{"compound": "HfO6Sr2Ti", "space_group": "Pmm2", "system": "(001) biaxial strain, ε = +3%", "method": "r2SCAN meta-GGA", "largest Sr–ligand distance in the first coordination shell [Å]": 2.991, "(001) out-of-plane strain [%]": -1.680}
{"compound": "O6PbSr2Ti", "space_group": "P4mm", "system": "under +1.5% shear between [110] and [001]", "method": "DFT (PBE)", "remark": "doubtful: the result may have an error that comes from the set-up or the analysis", "largest Sr–ligand distance in the first coordination shell [Å]": 2.891}
{"compound": "BaO6SrTi2", "space_group": "Cm", "system": "(001) biaxial strain, ε = -3%", "method": "DFT (PBE)", "largest Sr–ligand distance in the first coordination shell [Å]": 3.023, "(001) out-of-plane strain [%]": 6.588}
{"compound": "Ba2O9SrTi3", "space_group": "Cm", "system": "(001) biaxial strain, ε = +0.5%", "method": "r2SCAN meta-GGA", "largest Sr–ligand distance in the first coordination shell [Å]": 2.955}
{"compound": "O12Sb3Sr5", "space_group": "P-1", "system": "-0.8% [010] uniaxial strain", "method": "DFT (PBE)", "largest Sr–ligand distance in the first coordination shell [Å]": 3.097, "average lateral strain [%]": 0.247}